{"compound": "PdSn3", "space_group": "#64", "system": "r²SCAN geometry, b < c < a setting", "method": "r²SCAN", "specific Sharvin conductance, (111) plane [×10¹⁵ S/m²]": 0.395}
{"compound": "MgZn2-type KAg2", "system": "r2SCAN-relaxed structure", "method": "PBEsol", "specific Sharvin conductance, (0001) plane [×10¹⁵ S/m²]": 0.305, "specific Sharvin conductance, (10-10) plane [×10¹⁵ S/m²]": 0.347, "specific Sharvin conductance, (11-20) plane [×10¹⁵ S/m²]": 0.359, "specific Sharvin conductance, (10-11) plane [×10¹⁵ S/m²]": 0.384}